{"compound": "high quartz (SiO2)", "system": "+3% biaxial strain in the (11-20) plane", "method": "DFT-LDA", "lattice constant a [Å]": 5.117, "unit-cell parameter c [Å]": 5.695, "mass density [g cm⁻³]": 2.394, "average nearest-neighbor distance [Å]": 1.615, "minimum distance from Si to its nearest neighbors [Å]": 1.610, "largest Si–ligand distance in the first coordination shell [Å]": 1.620, "expt.": "unstrained SiO2 (high-quartz, P6222): a = 5.038, c = 5.46 Å; unstrained SiO2 (β-quartz, P6222): density 2.533 g/cm³"}
{"compound": "Ge2Sc2Te5", "space_group": "P-3m1", "system": "+2% biaxial strain in the (0001) plane", "method": "rev-vdW-DF2", "lattice constant a [Å]": 4.254, "unit-cell parameter c [Å]": 16.81, "mass density [g cm⁻³]": 5.502, "average nearest-neighbor distance [Å]": 2.935, "minimum distance from Ge to its nearest neighbors [Å]": 2.982, "largest Ge–ligand distance in the first coordination shell [Å]": 3.018}
{"compound": "ZnO", "space_group": "P4/mmm", "system": "-1.2% biaxial strain in the (001) plane", "method": "rVV10", "lattice constant a [Å]": 2.826, "unit-cell parameter c [Å]": 3.510, "mass density [g cm⁻³]": 4.821, "average nearest-neighbor distance [Å]": 1.998, "minimum distance from Zn to its nearest neighbors [Å]": 1.998, "largest Zn–ligand distance in the first coordination shell [Å]": 1.998, "expt.": "unstrained ZnO (zincite, P63mc): density 5.6 g/cm³"}
{"compound": "WMo3Se4Te4", "space_group": "P3m1", "method": "PBE+D3(BJ)", "lattice constant a [Å]": 3.380, "unit-cell parameter c [Å]": 26.42, "mass density [g cm⁻³]": 8.246, "average nearest-neighbor distance [Å]": 2.609}
{"compound": "AuBiSSe", "space_group": "R3m", "system": "at 3 GPa", "method": "DFT (PBEsol)", "lattice constant a [Å]": 4.094, "unit-cell parameter c [Å]": 22.98, "mass density [g cm⁻³]": 7.723, "average nearest-neighbor distance [Å]": 2.399, "mean bond length between the Bi site and its 6 nearest neighbours [Å]": 2.818}
{"compound": "Tb3Co2Si3", "space_group": "Cmcm", "method": "DFT (PBE)", "lattice constant a [Å]": 4.096, "unit-cell parameter b [Å]": 10.51, "unit-cell parameter c [Å]": 13.65}
{"compound": "Fe2AsCl", "system": "sheet", "method": "DFT (PBEsol)", "lattice constant a [Å]": 3.409, "average nearest-neighbor distance [Å]": 2.412, "thickness between the outermost atoms [Å]": 3.418}
{"compound": "Sn2S3Se", "space_group": "Cm", "method": "PBE+D3(BJ)", "lattice constant a [Å]": 24.39, "unit-cell parameter b [Å]": 3.712, "unit-cell parameter c [Å]": 6.418, "mass density [g cm⁻³]": 4.886, "average nearest-neighbor distance [Å]": 2.606, "β (conventional cell) [°]": 105.2}
{"compound": "ErTiCo11", "space_group": "Imm2", "method": "DFT (PBE)", "lattice constant a [Å]": 4.663, "unit-cell parameter b [Å]": 8.315, "unit-cell parameter c [Å]": 8.297}
{"compound": "PbHgS2", "space_group": "R3m", "method": "r2SCAN+D3(BJ)", "lattice constant a [Å]": 3.966, "unit-cell parameter c [Å]": 20.62, "mass density [g cm⁻³]": 8.371, "average nearest-neighbor distance [Å]": 2.804, "minimum distance from S to its nearest neighbors [Å]": 2.725, "largest S–ligand distance in the first coordination shell [Å]": 2.975}
{"compound": "ReFeAs", "space_group": "P-62m", "system": "at 10 GPa", "method": "DFT (PBE)", "lattice constant a [Å]": 5.847, "unit-cell parameter c [Å]": 3.864, "mass density [g cm⁻³]": 13.80, "average nearest-neighbor distance [Å]": 2.314, "minimum distance from Fe to its nearest neighbors [Å]": 2.226, "largest Fe–ligand distance in the first coordination shell [Å]": 2.865}
{"compound": "Mo3WS4Se4", "system": "freestanding sheet", "method": "DFT-LDA", "lattice constant a [Å]": 6.374, "average nearest-neighbor distance [Å]": 2.424, "thickness between the outermost atoms [Å]": 3.222}
{"compound": "Lu", "space_group": "P6_3/mmc", "system": "-0.75% uniaxial strain along [0001]", "method": "DFT (PBE)", "lattice constant a [Å]": 3.507, "unit-cell parameter c [Å]": 5.428, "mass density [g cm⁻³]": 10.05, "average nearest-neighbor distance [Å]": 3.386, "minimum distance from Lu to its nearest neighbors [Å]": 3.386, "largest Lu–ligand distance in the first coordination shell [Å]": 3.507, "expt.": "unstrained Lu (P63/mmc): density 9.841 g/cm³ (293 K, given as specific gravity); unstrained Lu (hcp, P63/mmc): a = 3.505 Å"}
{"compound": "Cu2ZrP2", "space_group": "P-3m1", "system": "-0.8% biaxial strain in the (0001) plane", "method": "DFT (PBEsol)", "lattice constant a [Å]": 3.751, "unit-cell parameter c [Å]": 6.133, "mass density [g cm⁻³]": 6.228, "average nearest-neighbor distance [Å]": 2.346, "minimum distance from Zr to its nearest neighbors [Å]": 2.658, "largest Zr–ligand distance in the first coordination shell [Å]": 2.658}
{"compound": "CdI2-type MgI2", "system": "+1.2% biaxial strain in the (0001) plane", "method": "PBE+D3(BJ)", "lattice constant a [Å]": 4.170, "unit-cell parameter c [Å]": 6.780, "mass density [g cm⁻³]": 4.523, "average nearest-neighbor distance [Å]": 2.924, "minimum distance from I to its nearest neighbors [Å]": 2.924, "largest I–ligand distance in the first coordination shell [Å]": 2.924, "expt.": "unstrained MgI2 (CdI2 type, P-3m1): a = 4.14, c = 6.9 Å; unstrained MgI2 (P-3m1): density 4.43 g/cm³ (observed density)"}
{"compound": "Ni4AlGe", "space_group": "Pmc2_1", "method": "DFT (PBE)", "lattice constant a [Å]": 3.798, "unit-cell parameter b [Å]": 7.355, "unit-cell parameter c [Å]": 5.008}